crystal & symmetry & case & functional & result \\
\hline
Ba$_{2}$PtZn$_{3}$ (010) surface & #69 & terminated by BaZn$_{2}$ over BaPtZn and, on the other side, terminated by BaPtZn over BaZn$_{2}$ & r2SCAN meta-GGA & mean surface excess energy per unit area 0.69 J m⁻²; mean surface stress (f$_{xx}$ + f$_{yy}$)/2 (tension positive) 0.2 N/m \\
AsSe$_{2}$ (001) surface & #5 & terminated by Se over AsSe and, on the other side, terminated by Se over Se and As & r2SCAN+rVV10 & mean surface excess energy per unit area 0.17 J m⁻²; energy per unit area to cleave the crystal 21.3 meV/Å²; mean surface stress (f$_{xx}$ + f$_{yy}$)/2 (tension positive) 0.3 N/m \\
ScHfAu2Ga2 & P-6m2 & (10-12) surface, ending in Au over Au and ScHf and, on the other side, ending in Ga over Ga and ScHf & r2SCAN meta-GGA & mean surface excess energy per unit area 1.37 J m⁻²; mean surface stress (f$_{xx}$ + f$_{yy}$)/2 (tension positive) 1.5 N/m \\
CoNi5 & P4/mmm & (001) surface, ending in Ni over Ni, Ni, Ni and Co and, on the other side, ending in Ni over Co & r2SCAN meta-GGA & mean surface excess energy per unit area 2.53 J m⁻²; mean surface stress (f$_{xx}$ + f$_{yy}$)/2 (tension positive) 1.5 N/m \\
NdOs$_{4}$P$_{12}$ (211) surface & #204 & terminated by P over P and NdOs$_{2}$ and, on the other side, terminated by P over P, P and Os$_{2}$P$_{2}$ & r2SCAN meta-GGA & mean surface excess energy per unit area 1.90 J m⁻²; mean surface stress (f$_{xx}$ + f$_{yy}$)/2 (tension positive) 0.4 N/m \\
MgMnPd$_{6}$ (101) surface & #107 & terminated by Mg over Pd and Mn and, on the other side, terminated by Pd over Pd, Pd, Pd, Pd and Mn & r2SCAN meta-GGA & mean surface excess energy per unit area 1.74 J m⁻²; mean surface stress (f$_{xx}$ + f$_{yy}$)/2 (tension positive) 1.5 N/m \\
Ba$_{6}$Ni$_{5}$O$_{15}$ (10$\bar{1}$1) surface & #155 & terminated by O over BaNi and, on the other side, terminated by O over BaO & r2SCAN+U & mean surface excess energy per unit area 0.90 J m⁻²; energy of filled surface states above the top of the valence band 0.16 eV; energy separation of unfilled surface states below the conduction-band bottom 0.56 eV; mean surface stress (f$_{xx}$ + f$_{yy}$)/2 (tension positive) 0.4 N/m \\
Zr$_{2}$Rh (110) surface & #140 & terminated by Zr over 2 Rh and, on the other side, terminated by 2 Zr over Zr & r2SCAN meta-GGA & mean surface excess energy per unit area 1.86 J m⁻²; mean surface stress (f$_{xx}$ + f$_{yy}$)/2 (tension positive) 1.4 N/m \\
La$_{2}$Pd$_{3}$ZnSn$_{4}$ (001) surface & #115 & terminated by Pd over 2 Sn and, on the other side, terminated by La over Sn & r2SCAN meta-GGA & mean surface excess energy per unit area 1.15 J m⁻²; mean surface stress (f$_{xx}$ + f$_{yy}$)/2 (tension positive) 0.2 N/m \\
MnRu & Pm-3m & (111) surface, ending in Ru over Mn and, on the other side, ending in Mn over Ru & r2SCAN meta-GGA & mean surface excess energy per unit area 2.87 J m⁻²; mean surface stress (f$_{xx}$ + f$_{yy}$)/2 (tension positive) 1.7 N/m \\
BaNbRhAs$_{2}$ (103) surface & #119 & terminated by half a plane of Rh over Nb and, on the other side, terminated by half a plane of Rh over As & r2SCAN meta-GGA & mean surface excess energy per unit area 0.97 J m⁻²; mean surface stress (f$_{xx}$ + f$_{yy}$)/2 (tension positive) 0.4 N/m \\
Fe3Si & Fm-3m & (100) surface, ending in 2 Fe over FeSi and, on the other side, ending in FeSi over 2 Fe & r2SCAN meta-GGA & mean surface excess energy per unit area 2.26 J m⁻²; mean surface stress (f$_{xx}$ + f$_{yy}$)/2 (tension positive) 2.9 N/m \\
GaAl$_{2}$As$_{3}$ (33$\bar{1}$) surface & #9 & terminated by GaAl$_{2}$As$_{3}$ over GaAl$_{2}$As$_{3}$ & r2SCAN meta-GGA & mean surface excess energy per unit area 0.81 J m⁻²; energy separation of unfilled surface states below the conduction-band bottom 0.52 eV; mean surface stress (f$_{xx}$ + f$_{yy}$)/2 (tension positive) 0.6 N/m \\
La$_{3}$CS$_{2}$ (001) surface & #70 & terminated by La$_{2}$S$_{2}$ over S and, on the other side, terminated by S over C & r2SCAN meta-GGA & mean surface excess energy per unit area 1.03 J m⁻²; mean surface stress (f$_{xx}$ + f$_{yy}$)/2 (tension positive) 1.2 N/m \\
Ba3CoNb2O9 & P-3m1 & (10-11) surface, ending in half a plane of CoO2 over BaO & r2SCAN+U & mean surface excess energy per unit area 1.13 J m⁻²; mean surface stress (f$_{xx}$ + f$_{yy}$)/2 (tension positive) -0.4 N/m \\
B2 ZrZn (100) surface & - & terminated by Zr over Zn and, on the other side, terminated by Zn over Zr & r2SCAN meta-GGA & mean surface excess energy per unit area 2.04 J m⁻²; mean surface stress (f$_{xx}$ + f$_{yy}$)/2 (tension positive) 2.8 N/m \\
Hf$_{3}$NbAl$_{8}$ (0001) surface & #160 & terminated by 3 Al over Hf, Al, Hf, 3 Al and Nb and, on the other side, terminated by Hf over Al and Nb & r2SCAN meta-GGA & mean surface excess energy per unit area 1.51 J m⁻²; mean surface stress (f$_{xx}$ + f$_{yy}$)/2 (tension positive) 2.3 N/m \\
ZrCu (010) surface & #8 & terminated by Zr over 2 Cu and, on the other side, terminated by Zr$_{2}$Cu$_{2}$ over Zr & r2SCAN meta-GGA & mean surface excess energy per unit area 1.87 J m⁻²; mean surface stress (f$_{xx}$ + f$_{yy}$)/2 (tension positive) 1.7 N/m \\
ordered SnTe$_{0.5}$Se$_{0.5}$ (10$\bar{1}$1) surface & #160 & terminated by half a plane of Se over Te and, on the other side, terminated by half a plane of Se over Sn & r2SCAN+rVV10 & mean surface excess energy per unit area 0.43 J m⁻²; mean surface stress (f$_{xx}$ + f$_{yy}$)/2 (tension positive) 0.9 N/m \\
Mo8P5 & Pm & (10-1) surface, ending in half a plane of P over Mo & r2SCAN meta-GGA & mean surface excess energy per unit area 2.03 J m⁻²; mean surface stress (f$_{xx}$ + f$_{yy}$)/2 (tension positive) 2.9 N/m \\
BiCu$_{3}$Se$_{4}$ (110) surface & #121 & terminated by BiCuSe$_{2}$ over Se and, on the other side, terminated by Se over 2 Cu & r2SCAN meta-GGA & mean surface excess energy per unit area 0.30 J m⁻²; mean surface stress (f$_{xx}$ + f$_{yy}$)/2 (tension positive) 0.5 N/m \\
L12 TaRh$_{3}$ (100) surface & #221 & terminated by TaRh over 2 Rh and, on the other side, terminated by 2 Rh over TaRh & r2SCAN meta-GGA & mean surface excess energy per unit area 2.91 J m⁻²; mean surface stress (f$_{xx}$ + f$_{yy}$)/2 (tension positive) 2.2 N/m \\
Heusler Au$_{2}$ZrIn (100) surface & #225 & terminated by ZrIn over 2 Au and, on the other side, terminated by 2 Au over ZrIn & r2SCAN meta-GGA & mean surface excess energy per unit area 1.41 J m⁻²; mean surface stress (f$_{xx}$ + f$_{yy}$)/2 (tension positive) 1.8 N/m \\
Sr$_{3}$Ga$_{4}$ (011) surface & #71 & terminated by Sr over Sr and Ga and, on the other side, terminated by Sr over Ga & r2SCAN meta-GGA & mean surface excess energy per unit area 0.82 J m⁻²; mean surface stress (f$_{xx}$ + f$_{yy}$)/2 (tension positive) 0.1 N/m \\
CaAl4 & I4/mmm & (101) surface, ending in Ca over Al and, on the other side, ending in Al over Al and Al & r2SCAN meta-GGA & mean surface excess energy per unit area 0.92 J m⁻²; mean surface stress (f$_{xx}$ + f$_{yy}$)/2 (tension positive) 0.7 N/m \\
Y$_{3}$Ag$_{2}$Zn$_{9}$ (011) surface & #71 & terminated by Zn over Zn and YAgZn and, on the other side, terminated by Zn over YAgZn & r2SCAN meta-GGA & mean surface excess energy per unit area 1.26 J m⁻²; mean surface stress (f$_{xx}$ + f$_{yy}$)/2 (tension positive) 0.6 N/m \\
Ti$_{3}$Cu$_{3}$O (110) surface & #227 & terminated by Ti$_{2}$Cu$_{3}$O over Cu and, on the other side, terminated by Cu over 2 Ti & r2SCAN meta-GGA & mean surface excess energy per unit area 1.96 J m⁻²; mean surface stress (f$_{xx}$ + f$_{yy}$)/2 (tension positive) 1.4 N/m \\
Ba$_{10}$Cu$_{5}$O$_{17}$ (001) surface & #2 & terminated by O over Ba (out of BaO) and Cu and, on the other side, terminated by BaO over O (out of BaO) and Cu & r2SCAN meta-GGA & mean surface excess energy per unit area 0.79 J m⁻²; mean surface stress (f$_{xx}$ + f$_{yy}$)/2 (tension positive) 0.4 N/m \\
SrPd$_{5}$ (10$\bar{1}$1) surface & #191 & terminated by half a plane of Pd over Pd and Pd and, on the other side, terminated by half a plane of Pd over SrPd$_{2}$ & r2SCAN meta-GGA & mean surface excess energy per unit area 1.44 J m⁻²; mean surface stress (f$_{xx}$ + f$_{yy}$)/2 (tension positive) 1.2 N/m \\
Fe$_{3}$SnGe (0001) surface & #166 & terminated by Fe$_{3}$Ge over Fe$_{3}$Ge and, on the other side, terminated by 2 Sn over Fe$_{3}$Ge & r2SCAN meta-GGA & mean surface excess energy per unit area 0.97 J m⁻²; mean surface stress (f$_{xx}$ + f$_{yy}$)/2 (tension positive) 2.3 N/m \\
Y$_{4}$RhIr$_{2}$ (01$\bar{1}$2) surface & #166 & terminated by Rh over 2 Y and, on the other side, terminated by 2 Y over 2 Ir & r2SCAN meta-GGA & mean surface excess energy per unit area 1.29 J m⁻²; mean surface stress (f$_{xx}$ + f$_{yy}$)/2 (tension positive) 2.7 N/m \\
(010) orthorhombic Cu2GeS2Te2Zn surface & #42 & top layer ZnGeS2, then Cu2Te2 and, on the other side, top layer Cu2Te2, then ZnGeS2 & r2SCAN meta-GGA & mean surface excess energy per unit area 0.34 J m⁻²; mean surface stress (f$_{xx}$ + f$_{yy}$)/2 (tension positive) 1.3 N/m \\